Simulation summary

Mg4Sc5Rh (space group P4/mmm), (110) surface, 9.2 Å film / HSE06 (remark: doubtful: it includes the strain energy of another functional's geometry) / surface energy γ: 1.16 J/m2
Al3Cu2Ir (space group P4/mmm) / HSE06 / DOS near E_F (about ±0.4 eV): 0.259 states/eV per atom
CoVSi (space group Pnma) / PBEsol / ΔH_f: -0.67 eV/atom
TaHfSSe3 (space group Pm) / HSE06+D3(BJ) / computed band gap E_g: 0.00 eV
Ta2MoSi2 (space group P4/mbm), (100) surface, 9.8 Å film / HSE03 / computed band gap E_g: 0.00 eV
ZnHgBeTe3 (space group Imm2), (010) facet, 8.5 Å film / MS1 (remark: doubtful: it includes the strain energy of another functional's geometry) / surface energy γ: 0.23 J/m2
Pd3ErS4 (space group Pm-3n), neutral erbium vacancy defect (VEr), 32-atom cell / PBEsol+DMFT / max. long-lived d moment (PM state): 0.026 μB / maximum equal-time d-shell moment: 0.841 μB
Zn3Cu2PdScHf2 (space group Amm2) / SevenNet-0 (machine-learned potential) / ΔH_f: -0.36 eV/atom
GaIn3Te10 (space group Cm) / rev-vdW-DF2 / conduction-band effective mass: 0.20 m0
Ga8As3Sb5 (space group Amm2) / HSE06 / computed largest gap near E_F: 0.691 eV / computed ε(lowest unoccupied) − ε(highest occupied): 0.691 eV
Ga3Co4Ta (space group I4/mmm), (100) facet, 4.1 Å film / PET-OMat-S (machine-learned potential) / surface energy γ: 1.58 J/m2
NiSeO3 (space group Pnma), (100) facet, 8.8 Å film / PBEsol (remark: not the ground state) / max. atomic spin moment m_s: 1.588 μB
ZrIrP (space group Pnma) / PET-OMat-S (machine-learned potential) / cell volume per atom: 15.6 A^3/atom
In2Al2SbTe3 (space group Imm2) / r2SCAN / DOS near E_F (about ±0.4 eV): 0.332 states/eV per atom
Ca2Pd3 (space group Cmce), (110) surface, 4.7 Å film / MS-PBEl / E_vac − E_F: 3.45 eV
SnInAu (space group P6_3mc), zinc atom occupying a gold lattice site (ZnAu), 1 in 8 / PET-MAD-S 1.6 (machine-learned potential) / substitutional energy: 0.57 eV
Rh6Mg2C (space group Fm-3m), boron atom occupying a carbon lattice site (BC), 1 in 4 / r2SCAN / substitutional energy: -0.75 eV
BaRu2Ge2 (space group Fddd), (100) surface, 9.5 Å film / AM05 (remark: doubtful: it includes the strain energy of another functional's geometry) / surface energy γ: 1.44 J/m2
CoYGe2 (space group Cmcm), (100) facet, 10.2 Å film / HSE06 / DOS near E_F (about ±0.2 eV): 0.483 states/eV per atom
Hf4SbAsP2 (space group P-6m2), (11-20) surface, 5.6 Å film / PBEsol / surface energy γ: 1.82 J/m2
AgW6 (space group R-3), (10-10) facet, 3.4 Å film / HSE06 (remark: doubtful: it includes the strain energy of another functional's geometry) / surface energy γ: 2.82 J/m2
RbGdO2 (space group R-3m), (11-20) surface, 5.3 Å film / PBEsol / max. atomic spin moment m_s: 6.847 μB
TlPd3H (space group Pm-3m), lead atom occupying a thallium lattice site (PbTl), 1 in 7 / PBEsol (remark: doubtful: the average over energy may be far from the value at the Fermi level itself, and can even change the other way) / DOS near E_F (about ±0.4 eV): 0.134 states/eV per atom
IrWNbTa2 (space group Fmm2) / r2SCAN / cell volume per atom: 16.8 A^3/atom